Simulation summary

ωB97M-V/C-PCM//B3LYP-D4 with no outer waters run on substitution of H3SiO4⁻ for H2O in aqueous [Ga(H2O)6]³⁺ to form [Ga(H3SiO4)(H2O)5]²⁺, ligand, in any protonation state: silicate (remark: the same calculation in ωB97M-V/SMD missed its lab check) finished: log stability constant (log₁₀ K) at 25 °C = 30.9
r²SCAN+rVV10//rev-vdW-DF2 run on SiFCH3 bound to the silicon-terminated (10-11) face of hexagonal-phase MoSi2 (remark: the same calculation in rev-vdW-DF2 missed its lab check) finished: ΔEf [CH4(g)/SiH4(g)/HF(g)/H2(g) reference] = -1.95 eV
rev-vdW-DF2 run on conversion of adsorbed CH2CHCH2O and adsorbed oxygen into adsorbed CH2CHCHO and adsorbed OH on Rh(111) finished: C-H separation at the saddle point for the dissociating bond = 1.49 Å, dTS(H-O), forming bond = 1.41 Å, imaginary frequency of the transition state (magnitude, rigid slab) = 1375 1/cm, q_Bader(ads) at the TS = -0.97 e, ZPVE correction to the forward barrier height = -0.19 eV
HSE06 + Boltzmann transport with a constant relaxation time run on tetragonal LaCoGe3 (space group I4mm, tetragonal), r2SCAN-relaxed structure (remark: the same calculation in r2SCAN missed its lab check on Hall coefficients for a constant mean free path) finished: ordinary RH at 295 K (H ∥ a, low-field limit, negative if electron-like) = 0.648 ×10⁻¹⁰ m³/C, weak-field ordinary Hall constant at 295 K for a c-axis field (positive if hole-like) = 0.859 ×10⁻¹⁰ m³/C, directionally averaged low-field Hall coefficient R0 at T = 295 K = 0.718 ×10⁻¹⁰ m³/C